Calculated properties

r²SCAN run on amorphous InGaZnO4 (cooled at 3 K/ps), In atom (bonded to 6 O; 3.87 Å from the defect) at an O vacancy holding two H (charge +2; as one H on metal and a hydroxyl; the missing O was bonded to 2 In and 1 Ga; nearest metals Ga at 1.9 Å, In at 2.0 Å, In at 2.3 Å, Ga at 3.3 Å and Zn at 3.6 Å) (remark: such values missed their lab check, which had only other elements; a learned potential made the glass) finished: QCC C_Q for In-115 = 193 MHz, quadrupole asymmetry parameter η = 0.21